First-principles data

| compound | space group | system | method | remark | result |
|---|---|---|---|---|---|
| reaction H2* → 2 H* on Si-terminated TaSi2(10-12) precovered with 15.7 H per nm² | - | A = 1.53 nm² | harmonic transition-state theory on optB88-vdW//rev-vdW-DF2 | the same calculation in rev-vdW-DF2 missed its lab check on clean surfaces' barriers; the surface itself rearranges; the layer rearranges into a lower form than its reference; the layer has a lower arrangement that the search missed; counts from the reactant's rearranged layer; the search may have missed a lower arrangement of the layer; DFT didn't follow the whole path | 200 °C forward rate constant, log10(k/s⁻¹) -2.0; 300 °C forward rate constant, log10(k/s⁻¹) 0.0; 400 °C forward rate constant, log10(k/s⁻¹) 1.4 |
| gaseous CHF2Br | - | name: bromodifluoromethane | G0W0@ωB97X-D3(BJ)//ωB97X-D3(BJ) | not checked against measurements | ionisation energy of occupied level 9, counted from the highest, degenerate levels grouped 20.1 eV; ionisation energy of occupied level 10, counted from the highest, degenerate levels grouped 23.2 eV; ionisation energy of occupied level 11, counted from the highest, degenerate levels grouped 26.3 eV; ionisation energy of occupied level 12, counted from the highest, degenerate levels grouped 38.4 eV; ionisation energy of occupied level 13, counted from the highest, degenerate levels grouped 40.2 eV |
| V | Im-3m | F trapped at a vacancy, F next to 5 V, including the vacancy's formation, F taken from HF with release of H2 | RPBE on rescaled r2SCAN geometries | not checked against measurements; run without spin, though r2SCAN would give the crystal moments | solution energy E$_{sol}$ excluding zero-point energy 2.08 eV; solution energy including r2SCAN zero-point energy 2.04 eV |
| protolysis reaction VCl$_{4}$(g) + (CH$_{3}$)$_{3}$CNH$_{2}$(g) → V((CH$_{3}$)$_{3}$CNH)Cl$_{3}$(g) + HCl(g) | - | - | r2SCAN-D4//ωB97X-D3(BJ) | the same calculation in ωB97M-V missed its lab check on transition metals' reaction enthalpies | molar reaction enthalpy Δ$_{r}$H at T = 298 K 2.9 kJ/mol |
| gas-phase V(N(CH$_{3}$)$_{2}$)4 + CH$_{3}$OH → V(N(CH$_{3}$)$_{2}$)3(CH$_{3}$O) + HN(CH$_{3}$)$_{2}$ | - | - | ωB97M-V//ωB97X-D3(BJ) | this method missed its lab check on transition metals' reaction enthalpies | molar reaction enthalpy Δ$_{r}$H at T = 298 K -39.1 kJ/mol; ΔG of reaction at 100 °C and 1 bar -49.9 kJ/mol; ΔG of reaction at 200 °C and 1 bar -52.4 kJ/mol; ΔG of reaction at 300 °C and 1 bar -54.9 kJ/mol; ΔG of reaction at 400 °C and 1 bar -57.2 kJ/mol |
| hydroxylated m-HfO$_{2}$($\bar{1}$11) surface (OH coverage: 2.3 nm⁻² terminal, 2.3 nm⁻² bridging) | - | band of the C-C stretch of CH3 bonded to C (2 modes per cell) at the reacting site after the step O-H* + AlEt3 → O-AlEt2* + C2H6, simulation cell of 1.3 nm² | r2SCAN+rVV10 | such values missed their lab check in r2SCAN+rVV10; the product may have lower forms | harmonic frequency ω of the band's lowest-frequency mode 1000 cm-1; harmonic frequency ω of the band's highest-frequency mode 1008 cm-1 |
| clean Si(111)-2×2 with adatoms | - | band of the antisymmetric deformation of GeH3 bonded to Si (4 modes per cell) at the reacting site after the step Ge2H6(g) → GeH3* + GeH3* (at an adatom and the nearest rest atom (bare Si and bare Si)), 1.5 nm² cell | PBEsol | not checked against measurements; the product may have lower forms | infrared intensity I$_{⊥}$ (per cell, field perpendicular to the surface plane) 0.0 km/mol |
| amorphous In-Ga oxide (In:Ga = 1:2) | - | Ga atom (bonded to 4 O; 3.16 Å from the defect) at interstitial H (charge +1; as a hydroxyl; nearest metals Ga at 2.4 Å, In at 2.6 Å, Ga at 3.1 Å, Ga at 3.2 Å and In at 3.2 Å) | LAK on r2SCAN geometries | such values missed their lab check; a learned potential made the glass; includes a lasting rearrangement of the glass | ⁷¹Ga QCC (C_Q) 14.0 MHz |